{"compound": "amorphous InGaZnO4 (cooled at 3 K/ps)", "system": "O atom (of those within 4 Å) whose 1s level changes most at an O vacancy (charge +2)", "method": "LAK on r2SCAN geometries", "remark": "such values missed their lab check; a learned potential made the glass; some sites aren't minima in HSE06; some sites include a lasting rearrangement of the glass", "size of the quadrupole coupling C_Q of ¹⁷O (mean over the 3 sites where it's bonded to 1 In, 2 Ga and 1 Zn) [MHz]": 3.64, "size of the quadrupole coupling C_Q of ¹⁷O (mean over the 3 sites where it's bonded to 1 In, 1 Ga and 1 Zn) [MHz]": 3.97, "size of the quadrupole coupling C_Q of ¹⁷O (mean over the 3 sites where it's bonded to 1 In, 1 Ga and 2 Zn) [MHz]": 2.47}